Computed values

formula & case & functional & remark & segregation energy relative to a substitutional site in bulk Mo (negative = favorable segregation) [eV] \\
\hline
Ge at the Σ11 (113)[1-10] STGB in bcc Mo & ground-state interstitial site, Γ = 1/0.99 atoms/nm² & r2SCAN meta-GGA & this method missed its lab check & -0.15 \\